Calculated properties

| compound | space group | system | method | remark | defect pairing energy (negative when pairing is favourable) [eV] |
|---|---|---|---|---|---|
| Ti6O11Cl | Cm | close pair | PBEsol | doubtful: the cell, or its vacuum, may be too small for this result | 0.536 |